Calculated properties

Compound & Space group & Case & Method & Remark & Result \\
\hline
amorphous InZnO_x (In/Zn = 1/5) & - & O atom (bonded to 1 In and 3 Zn; 2.84 Å from the defect) at interstitial H (charge -1; as a hydroxyl; nearest metals Zn at 2.3 Å, Zn at 2.3 Å, Zn at 2.6 Å, In at 2.6 Å and In at 2.6 Å) & HSE06 on r²SCAN geometries & such values missed their lab check; a learned potential made the glass; metals trap two of the electrons, and in HSE06 such forms are almost never as stable as charge +1 & ¹⁷O QCC (C_Q) -2.96 MHz \\
amorphous Ga-Zn oxide (Ga:Zn = 1:5) & - & O atom (bonded to 1 Ga and 3 Zn; 2.61 Å from the defect) at an O vacancy (charge +2; the missing O was bonded to 5 Zn; nearest metals Zn at 2.3 Å, Zn at 2.3 Å, Zn at 2.4 Å, Zn at 2.6 Å and Zn at 2.7 Å) & HSE06 on r²SCAN geometries & such values missed their lab check; a learned potential made the glass; includes a lasting rearrangement of the glass & ¹⁷O QCC (C_Q) -2.79 MHz \\
the gas-phase silylation Zr(N(CH3)2)4 + SiH4 → Zr(N(CH3)2)3(SiH3) + HN(CH3)2 & - & - & transition-state theory with Eckart tunneling on PBE0-D3(BJ)//ωB97X-D3(BJ) & not checked against measurements & log₁₀[k$_{∞}$(100 °C)/(cm³ molec⁻¹ s⁻¹)] -25.3; log₁₀[k$_{∞}$(200 °C)/(cm³ molec⁻¹ s⁻¹)] -22.7; log₁₀[k$_{∞}$(300 °C)/(cm³ molec⁻¹ s⁻¹)] -20.9; log₁₀[k$_{∞}$(400 °C)/(cm³ molec⁻¹ s⁻¹)] -19.6 \\
amorphous In-Ga-Zn oxide (In:Ga:Zn = 1:4:1) & - & O atom (bonded to 3 Ga; 3.17 Å from the defect) at an O vacancy holding one H (charge +1; as H on metal; the missing O was bonded to 2 Ga; nearest metals Ga at 1.8 Å, Ga at 2.4 Å, Zn at 2.7 Å, Ga at 2.9 Å and Zn at 3.0 Å) & r²SCAN & not checked against measurements; a learned potential made the glass; without the cell's charged background, about 0.2 eV higher per unit of positive charge; with the core hole its sign may differ & O 1s XPS binding energy shift (initial-state approximation) referenced to the mean of all O sites in the defect-free film 0.26 eV; initial-state chemical shift of the O 1s XPS binding energy from the same atom's defect-free value -0.08 eV \\
amorphous multicomponent oxide with In, Ga and Zn cations in a mole ratio of 4:1:1 & - & hydroxyl's O at an O vacancy holding two H (charge +2) & HSE06 on r²SCAN geometries & such values missed their lab check; a learned potential made the glass; some sites aren't minima in HSE06; some sites include a lasting rearrangement of the glass & ¹⁷O NMR quadrupolar coupling magnitude abs(C_Q), averaged over 7 sites 5.29 MHz; smallest absolute ¹⁷O quadrupole coupling constant C_Q among 7 sites 3.21 MHz; largest absolute ¹⁷O quadrupole coupling constant C_Q among 7 sites 6.11 MHz; 1σ width of the distribution of oxygen-17 quadrupolar coupling (C_Q) magnitudes over 7 sites 1.01 MHz \\
(2×1)-reconstructed Si(100) surface with each dimer atom capped by a single F & - & etch step (*Si)2(*SiF)SiF → the surface without it + SiF2(g) (SiF2 leaving, with its neighbour's F; biaxially strained by -2%), A$_{cell}$ = 1.14 nm² & RPBE//r²SCAN+rVV10 & r2SCAN+rVV10 missed its lab check on desorption; for the first to leave a perfect terrace & net energy change of the reaction ending in isolated products 3.27 eV \\
V at the Cu(111)/3C-SiC(111) coincidence interface with Si-terminated SiC & - & substitutional at the Cu site under greatest compression, 0.72 nm² per solute, 13:9 supercell matching, rotation 13.9°, in-plane strain in SiC of -1.4% and -1.4% & r²SCAN & not checked against measurements; an idealized interface, with no sites tried inside the SiC & E$_{seg}$ relative to a substitutional site in bulk Cu (negative if bound) -0.05 eV \\
*MoF$_{5}$ + *H → *MoF$_{4}$ + *HF on tetragonal MoSi$_{2}$(112), Si-terminated, with 7.3 H/nm² preadsorbed & - & slab cell with a surface area of 1.24 nm² & optB88-vdW//rev-vdW-DF2 & the same calculation in rev-vdW-DF2 missed its lab check on clean surfaces' barriers; the surface itself rearranges; the layer rearranges into a higher form than its reference, and a lower one may exist; the path may rise further; only an estimate, as no saddle converged; further bonds break past the saddle & barrier height from the separately adsorbed reactants 1.91 eV \\
4H-SiC (P63mc) with Pb on 6.25% of the C sites (3.0×10²¹ cm⁻³) & - & periodic array of neutral dopants, site beside 4 Si (hexagonal), at the undoped r2SCAN lattice, site symmetry 3m, no spin-orbit coupling & HSE06 on r²SCAN geometries & not checked against measurements; the structure may be peculiar to so small a cell; another form is close in energy, and other methods may prefer it; the doped cell is a semimetal & calculated mean energy of the third-lowest impurity band in the gap (above the valence band edge) 2.25 eV; calculated bottom of the third-lowest impurity band in the gap (above the valence band edge) 1.80 eV; calculated top of the third-lowest impurity band in the gap (above the valence band edge) 3.47 eV; filling of the third-lowest impurity band in the gap 89 %; share on Pb of the third-lowest impurity band in the gap 30 %; share on Pb's neighbors of the third-lowest impurity band in the gap 25 % \\
monoclinic HfO$_{2}$ & P2$_{1}$/c, monoclinic & oxygen–hafnium divacancy (Vac$_\text{O}$–Vac$_\text{Hf}$), O site surrounded by 3 Hf atoms averaging 2.08 Å away, m$_{tot}$(q = +1) = 1 μB, m$_{tot}$(q = 0) = 0 μB & r²SCAN & the host also self-traps holes; from an extrapolated curve; such barriers missed their lab check, and real ones can be far lower & hole capture barrier E$_{b}$ (classical, CCD, initial charge state q = 0) 0.10 eV; E$_{b}$ (Marcus), hole capture, q = 0 0.10 eV \\
post-reaction complex of the gas-phase protolysis RhCl3 + HBr → RhBrCl2 + HCl & - & singlet & PBE0-D3(BJ)//ωB97X-D3(BJ) & not checked against measurements; a ground state's spin is unsure & H(298 K) − ΣH(free reactants, 298 K) -74.4 kJ/mol \\
protonolysis reaction Sn(CH$_{3}$)$_{2}$I$_{2}$(g) + HI(g) → Sn(CH$_{3}$)I$_{3}$(g) + CH$_{4}$(g) & - & - & CCSD(T)//ωB97X-D3(BJ) & the same calculation in ωB97M-V missed its lab check on activation energies; its basis overbinds saddles with such heavy atoms, so the barrier is probably too low & H(TS) − H(separated reactants) at 298 K on the singlet (S = 0) surface 115.4 kJ/mol \\
rutile SnO$_{2}$ & P4$_{2}$/mnm, tetragonal & cadmium-on-tin substitution (Cd$_\text{Sn}$), charge +1, spin 3/2, about C1 symmetry, nucleus: O with 2 Sn at 2.12 to 2.13 Å and 1 Cd at 2.31 Å, with the most spin, mean of 2 alike & HSE & - & spin-up minus spin-down p occupation in the atom's PAW sphere 0.693 electrons \\
interfacial Mg in Mo(110)/bcc Ta(110) matched in a coincidence cell & - & one solute atom per 0.63 nm², with Ta strained 1.1% and 1.1% to fit a 9:8 surface-cell match at 19.5° rotation & r²SCAN & this method missed its lab check; an idealized interface, with no sites tried inside the Ta; an atom of the conductor has entered the other material & Δ(2γ_int) per solute atom in the Rice-Wang model, solute on the Ta fracture surface (negative = embrittling) -1.32 eV; change in work of separation per unit area (solute on the Ta fracture surface) -0.33 J/m^2 \\
hexagonal La$_{2}$O$_{3}$ & - & cobalt-on-lanthanum substitution (Co$_\text{La}$), charge -1, spin 3/2, about C3v symmetry, nucleus: Co with 4 O at 2.00 to 2.08 Å, part of the defect and with the most spin & HSE & transition-metal guests' couplings missed their lab check; the orbital term is left out, and may be large & ⁵⁹Co Fermi contact coupling constant -117 MHz; axial hyperfine interaction constant b for Co-59 (A∥ = a + 2b) -44.3 MHz \\
alpha-cristobalite SiO$_{2}$ (101) surface carrying 4.9 × 10¹⁴ single silanols/cm² & - & band of the torsion of OH bonded to Si (mixed with the bend of OH bonded to Ta; the higher in wavenumber of 2 such; one mode per cell) at the reacting site before the step Ta-O-H* + HfCl4 → Ta-O-HfCl3* + HCl (earlier: TaCl5 binds at O-H and loses Cl as HCl, then H2O replaces the grafted group's Cl with OH, releasing HCl (four times)), 1.6 nm² per periodic cell & rev-vdW-DF2 & such values missed their lab check in r2SCAN+rVV10 & harmonic frequency ω 957 cm^-1 \\